| crystal | case | method | remark | result |
|---|---|---|---|---|
| Ti substituting for Ru at the Σ3 (112)[1-10] symmetric tilt grain boundary in CsCl-type RuAl | 1.15 solute atoms per nm² | r2SCAN + Landauer transport | this method missed its lab check on pure metals' clean boundaries; may not be converged | specific resistance added to the clean boundary's 0.229 fΩ m²; specific resistance 0.884 fΩ m²; mean electron reflection probability 54.6 %; Landauer conductance per area 0.6176 ×10¹⁵ S/m² |
| interstitial hydrogen in the asymmetric Σ75 52.2° grain boundary (3 -4 0)/(2 -11 10) of body-centred cubic molybdenum | rank 3 among 210 sites, lowest MLIP energy first, solute density 0.67 nm⁻² | LAK + Landauer transport | the same calculation in r2SCAN missed its lab check on pure metals' clean boundaries | specific resistance added to the clean boundary's 0.005 fΩ m²; specific resistance 1.00 fΩ m²; mean electron reflection probability (incident from the (3 -4 0) grain) 53.7 %; mean electron reflection probability (incident from the (2 -11 10) grain) 52.9 %; Landauer conductance per area 0.5308 ×10¹⁵ S/m² |